Calculated properties

When Cs3RbH4 (Pm-3m, No. 221) is calculated with GGA-PBE, the me* is 0.49 m0.

We ran PBEsol+D3 on In4AlAs2P2Sb (C2) and found that its me* is 0.04 m0.

We ran GGA-PBEsol on NaLiTaNbO6 (R3, No. 146) (remark: doubtful) and found that its me* is 2.89 m0.

We ran r²SCAN on Ca4Hf3ZrS12 (Pm, No. 6) and found that its me* is 0.51 m0.

We ran rVV10 on a two-dimensional (2D) nanosheet of MnSb2F12 (P-1, No. 2) (1L) and found that its me* is 0.87 m0.

When Pb2GeSi9C12 (P3m1, No. 156) is calculated with r²SCAN, the me* is 0.59 m0.

We ran WC on ScAlSi2O7 (C2, No. 5) and found that its me* is 1.92 m0.

We ran r²SCAN+D3(BJ) on a two-dimensional (2D) nanosheet of antimony(III) sulfide (R-3m, No. 166) (2 monolayers) and found that its me* is 0.16 m0.

When In4Ga2Se5S (Cm, No. 8) is calculated with LDA (remark: doubtful: the gap is so narrow that the bands may be inverted), the me* is 0.06 m0.

When InGa2AlP4 (Amm2, No. 38) is calculated with GGA-PBEsol, the me* is 0.24 m0.

We ran rev-vdW-DF2 on a sheet of Sn4SSe2Te (Pm) (1 layer) (remark: doubtful) and found that its me* is 0.20 m0.

When GaAlPSb (R3m) is calculated with GGA-PBEsol (remark: doubtful: the gap is so narrow that the bands may be inverted), the me* is 0.13 m0.

When a sheet of β-MgCl2 (P-3m1) (2 layers) is calculated with LDA, the me* is 0.36 m0.

When a two-dimensional (2D) nanosheet of SnPtS2Se2 (Pm, No. 6) (3 monolayers) is calculated with LDA, the me* is 0.87 m0.

When HfSnS4 (Imma) is calculated with GGA-PBEsol, the me* is 0.26 m0.

When Y2TaNbO8 (P1, No. 1) is calculated with GGA-PBEsol, the me* is 1.48 m0.

When SrMgAlTaO6 (F-43m, No. 216) is calculated with revPBE, the me* is 0.38 m0.

When InGaAl2O6 (R3, No. 146) is calculated with LDA, the me* is 0.31 m0.

We ran BLYP+D3 on Mg3ZnSO3 (Amm2) and found that its me* is 0.26 m0.

When Sn2AsBr (Pmn2_1, No. 31) is calculated with LDA (remark: doubtful: the gap is so narrow that the bands may be inverted), the me* is 0.20 m0.

We ran GGA-PBE on a two-dimensional (2D) nanosheet of Zr3Se2S4 (remark: doubtful) and found that its me* is 0.46 m0.

When TiZrO4 (P21) is calculated with GGA-PBE (remark: doubtful), the me* is 4.11 m0.

When ScGaIn2O6 (R3) is calculated with r²SCAN, the me* is 0.31 m0.

We ran GGA-PBE on WMoO6 (Pmn2_1, No. 31) and found that its me* is 0.76 m0.